Within r2SCAN, IrRuMn2Ti2Si2 (P-4m2) is found to have a reflectance at 450 nm of 56 %, a reflectance at 550 nm of 56 %, a reflectance at 633 nm of 54 % and a reflectance at 650 nm of 54 %. Within r2SCAN, In3Ca4Ge4 (C2/m) is found to have a reflectance at 450 nm of 56 %, a reflectance at 550 nm of 53 %, a reflectance at 633 nm of 52 % and a reflectance at 650 nm of 53 %. Within r2SCAN, BiNiAs (Pmn21) is found to have a reflectance at 450 nm of 60 %, a reflectance at 550 nm of 62 %, a reflectance at 633 nm of 64 % and a reflectance at 650 nm of 64 %. Within r²SCAN+rVV10, Ti2HfSe6 (P-31m) is found to have a reflectance at 450 nm of 27 %, a reflectance at 550 nm of 37 %, a reflectance at 633 nm of 48 % and a reflectance at 650 nm of 48 %. Within r2SCAN, Mn3Ge (Pmmn) is found to have a reflectance at 450 nm of 47 %, a reflectance at 550 nm of 49 %, a reflectance at 633 nm of 51 % and a reflectance at 650 nm of 51 %. Ca2Cu3AgAs4 (P-4m2) was studied in r2SCAN, where its reflectance at 450 nm equals 39 %, its reflectance at 550 nm equals 39 %, its reflectance at 633 nm equals 34 % and its reflectance at 650 nm equals 37 %. Within r2SCAN, IrRu5Ti6 (Immm) is found to have a reflectance at 450 nm of 63 %, a reflectance at 550 nm of 57 %, a reflectance at 633 nm of 59 % and a reflectance at 650 nm of 58 %. TiScGe (I4/mmm) was studied in r2SCAN, where its reflectance at 450 nm equals 47 %, its reflectance at 550 nm equals 49 %, its reflectance at 633 nm equals 48 % and its reflectance at 650 nm equals 49 %. CoFe8 (I4/mmm) was studied in r2SCAN, where its reflectance at 450 nm equals 51 %, its reflectance at 550 nm equals 53 %, its reflectance at 633 nm equals 54 % and its reflectance at 650 nm equals 54 %. GaZnZr (P63/mmc) was studied in r2SCAN, where its reflectance at 450 nm equals 44 %, its reflectance at 550 nm equals 48 %, its reflectance at 633 nm equals 51 % and its reflectance at 650 nm equals 51 %. Within r2SCAN, Y2CuAu3Ga4 (P-4m2) is found to have a reflectance at 450 nm of 44 %, a reflectance at 550 nm of 52 %, a reflectance at 633 nm of 61 % and a reflectance at 650 nm of 63 %. Within r2SCAN, CuPt3Sc2Si4 (P-4m2) is found to have a reflectance at 450 nm of 44 %, a reflectance at 550 nm of 41 %, a reflectance at 633 nm of 45 % and a reflectance at 650 nm of 46 %. Ru2NbZr3 (P4/mmm) was studied in r2SCAN, where its reflectance at 450 nm equals 52 %, its reflectance at 550 nm equals 55 %, its reflectance at 633 nm equals 60 % and its reflectance at 650 nm equals 60 %. Within r2SCAN, ScCr2B6 (P6/mmm) is found to have a reflectance at 450 nm of 48 %, a reflectance at 550 nm of 51 %, a reflectance at 633 nm of 50 % and a reflectance at 650 nm of 51 %. GaFeY2 (P4/mmm) was studied in r2SCAN, where its reflectance at 450 nm equals 50 %, its reflectance at 550 nm equals 50 %, its reflectance at 633 nm equals 49 % and its reflectance at 650 nm equals 47 %. Sn2PdLa2 (C2/m) was studied in r2SCAN, where its reflectance at 450 nm equals 43 %, its reflectance at 550 nm equals 45 %, its reflectance at 633 nm equals 46 % and its reflectance at 650 nm equals 47 %.